{"formula": "AlIrZr", "sg": "Amm2, orthorhombic", "case": "Mössbauer signal from 193Ir nuclei", "xc": "DFT-r2SCAN", "mean IS (vs. metallic Ir) [mm/s]": 0.79}
{"formula": "TaVSb4", "sg": "Cm", "xc": "DFT-r2SCAN", "Ta-site Vzz [×10²¹ V/m²]": -15.0, "EFG asymmetry (Ta)": 0.34, "magnitude of the Ta quadrupole coupling constant [MHz]": 1152, "Ta NQR frequency ν_NQR (highest line) [MHz]": 244, "V-site Vzz [×10²¹ V/m²]": -3.80, "EFG asymmetry (V)": 0.30}
{"formula": "Cd3(AsO4)2", "sg": "P21/c", "experiment": "Cd3(AsO4)2 (phase not stated): formation enthalpy -1934.3 kJ/mol (298.15 K)", "xc": "DFT-r2SCAN", "ΔHf [eV atom⁻¹]": -1.43}
{"formula": "Rh4LaGe6", "sg": "I-42m, tetragonal", "xc": "DFT-r2SCAN", "colour parameter L*": 77, "CIE a*": -3, "color parameter b*": 1, "chroma in the CIE L*a*b* colour space": 3}
{"formula": "C3H16Cd2N2O14S3", "sg": "P-1, triclinic", "xc": "r2SCAN+rVV10", "B/G ratio": 2.09, "longitudinal sound velocity vL [km s⁻¹]": 4.20, "sound velocity vT (shear mode) [km s⁻¹]": 2.27, "average sound velocity [km s⁻¹]": 2.53, "T_Debye [K]": 362, "glass limit of κ_lat [W/m·K]": 1.1}
{"formula": "FeTl3F6", "sg": "P21/c, monoclinic", "xc": "r2SCAN+U", "Fe-site Vzz [×10²¹ V/m²]": 0.89, "EFG asymmetry (Fe)": 0.65}
{"formula": "Fr2PoBr6", "sg": "Fm-3m, cubic", "xc": "r2SCAN+rVV10", "Fr-site Vzz [×10²¹ V/m²]": 0.00, "Po-site Vzz [×10²¹ V/m²]": 0.00, "Br-site Vzz [×10²¹ V/m²]": 33.0, "EFG asymmetry (Br)": 0.00, "magnitude of the Br quadrupole coupling constant [MHz]": 246, "Br NQR frequency ν_NQR (highest line) [MHz]": 123}
{"formula": "PtCa2Si3", "sg": "Fmmm, orthorhombic", "xc": "DFT-r2SCAN", "shear modulus of elasticity [GPa]": 50.7, "Young's modulus (Y) [GPa]": 126, "Poisson's coefficient ν": 0.24, "ρ_calc [g/cc]": 4.79, "K [GPa]": 73.6, "AU": 0.82}
{"formula": "Bi2InLa6Te3", "sg": "C2/m, monoclinic", "xc": "r2SCAN+rVV10", "number of electrons in occupied 5p states per In atom": 2.3, "barycentre of the filled part of the In 5p band referenced to the Fermi energy [eV]": -0.71, "number of electrons in occupied 6s states per Bi atom": 1.6, "barycentre of the filled part of the Bi 6s band referenced to the Fermi energy [eV]": -10.76, "number of electrons in occupied 6p states per Bi atom": 3.7, "barycentre of the filled part of the Bi 6p band referenced to the Fermi energy [eV]": -2.21}
{"formula": "IrLa2Te", "sg": "R-3m, rhombohedral", "xc": "r2SCAN+rVV10", "La-site Vzz [×10²¹ V/m²]": -2.24, "EFG asymmetry (La)": 0.00, "magnitude of the La quadrupole coupling constant [MHz]": 11.2, "La NQR frequency ν_NQR (highest line) [MHz]": 2.39, "Te-site Vzz [×10²¹ V/m²]": 7.37, "EFG asymmetry (Te)": 0.00}
{"formula": "Sn", "sg": "I41/amd, tetragonal", "xc": "DFT-r2SCAN", "plasma frequency ωp [eV]": 9.11, "vF,rms [×10⁵ m/s]": 12.6, "λ × ρ0 [×10⁻¹⁶ Ω m²]": 8.20, "ħω_p,min [eV]": 8.91, "maximum plasma frequency [eV]": 9.21, "ρλ along the most favorable axis [×10⁻¹⁶ Ω m²]": 8.06}
{"formula": "NpBa2TlF8", "sg": "I-4m2, tetragonal", "xc": "DFT-r2SCAN", "electron band mass [m_e]": 4.10}
{"formula": "AlRh2LaCa", "sg": "Imm2, orthorhombic", "xc": "DFT-r2SCAN", "elastic stiffness C11 [GPa]": 148, "elastic stiffness C12 [GPa]": 69.9, "elastic stiffness C13 [GPa]": 65.0, "elastic stiffness C22 [GPa]": 149, "elastic stiffness C23 [GPa]": 41.5, "elastic stiffness C33 [GPa]": 115}
{"formula": "K4PbNp3O12", "sg": "Im-3m", "xc": "DFT-r2SCAN", "absolute local spin moment on Np including SOC [Bohr magnetons]": 0.88}
{"formula": "Ni2CoMn3P6O24", "sg": "P1, triclinic", "xc": "r2SCAN+U", "ΔHf [eV atom⁻¹]": -2.10}
{"formula": "Ac3NiGa2O9", "sg": "P-3m1", "xc": "r2SCAN+U", "DOS at the Fermi level [per eV per atom]": 0.078}
{"formula": "RuTcTi2", "sg": "Fm-3m, cubic", "xc": "DFT-r2SCAN", "ΔHf [eV atom⁻¹]": -0.70}
{"formula": "AlSc2Ge2", "sg": "P4/mbm, tetragonal", "xc": "DFT-r2SCAN", "DOS at the Fermi level [per eV per atom]": 0.36}
{"formula": "AlIrNiNb", "sg": "I-4m2, tetragonal", "xc": "DFT-r2SCAN", "Nb-4d N(EF) per eV per Nb atom": 0.18, "Ni-3d N(EF) per eV per Ni atom": 0.18, "Ir-5d N(EF) per eV per Ir atom": 0.067, "Al-3p N(EF) per eV per Al atom": 0.067}
{"formula": "Ag7CsS4", "sg": "P4/n, tetragonal", "xc": "r2SCAN with spin–orbit coupling", "energy separation of the spin-split valence bands [meV]": 0.00, "valence-band linear Rashba/Dresselhaus spin-splitting coefficient [eV Å]": 0.00, "conduction-band spin splitting [meV]": 0.00, "k-linear conduction-band spin-splitting coefficient [eV Å]": 0.00}
{"formula": "Rb3Y2BiSe6", "sg": "C2/m", "xc": "r2SCAN+rVV10 shifted to the HSE06 gap", "energy at which direct absorption first reaches 1 per micrometre [eV]": 3.56, "computed E_onset − Eg [eV]": 0.33, "energy at which direct absorption first reaches 10 per micrometre [eV]": 3.63, "direct-transition absorption coefficient α(589 nm) [per μm]": 0.00, "ideal PCE at 0.5 μm absorber thickness (direct transitions only) [%]": 0.9}
{"formula": "Zn6ZrSc", "sg": "P-6m2, hexagonal", "xc": "DFT-r2SCAN", "average Sc Bader charge [e]": 1.48, "average Zr Bader charge [e]": 1.36, "average Zn Bader charge [e]": -0.47}
{"formula": "Ba2LiB5O10", "sg": "P21/m, monoclinic", "xc": "DFT-r2SCAN", "effective mass of electrons at an angle of 6° to the crystallographic a axis [m_e]": 0.59, "electron effective mass me* at 6° from the (001) normal [m_e]": 0.99, "electron effective mass along b [m_e]": 1.1}
{"formula": "VScY2O6", "sg": "R3, rhombohedral", "xc": "r2SCAN+U", "Sc-site Vzz [×10²¹ V/m²]": 1.13, "EFG asymmetry (Sc)": 0.00, "magnitude of the Sc quadrupole coupling constant [MHz]": 6.00, "Sc NQR frequency ν_NQR (highest line) [MHz]": 1.29, "V-site Vzz [×10²¹ V/m²]": 8.37, "EFG asymmetry (V)": 0.01}